Simulation summary

Compound	Space group	System	Theory	Remark	Result
HfTiMnIr	P4mm	-	MS-PBEl	-	calculated energy gap 0.00 eV
AlBN₂	R3m, #160	-	HSE06	-	calculated min. direct gap 5.321 eV
LaCoNiP₂	I4̄m2, #119	+2% (001) biaxial strain	PBEsol+SOC	-	density of electronic states g(E) within roughly 0.2 eV on either side of the Fermi level 0.919 states/eV per atom; max. atomic spin moment ms 0.686 μ_B; largest magnitude of the atomic orbital moment μL 0.058 μ_B
Ca₄Ni	Pm3̄m, #221	-	MACE-MPA-0 (machine-learned potential)	without LO-TO splitting	highest-frequency Γ mode without LO–TO splitting 197 cm-1
AuAgIn₃Sn	Pmm2, #25	under an applied pressure of 4.5 GPa	r²SCAN	-	density of electronic states g(E) within roughly 0.2 eV on either side of the Fermi level 0.340 states/eV per atom
LiBaBi	P6̄m2, #187	-	rev-vdW-DF2	-	C13 10.27 GPa; C33 55.67 GPa; C44 14.98 GPa; isotropic Poisson ratio (VRH) 0.214; aggregate compressional wave velocity VP 3.033 km/s; polycrystalline transverse sound velocity 1.830 km/s
In₄P₂AsSb	P4̄2m, #111	-	LDA	without LO-TO splitting	highest-frequency Γ mode without LO–TO splitting 303 cm-1
MgPt2Zn2Ga2	R-3m	-	HSE06	-	calculated energy gap 0.00 eV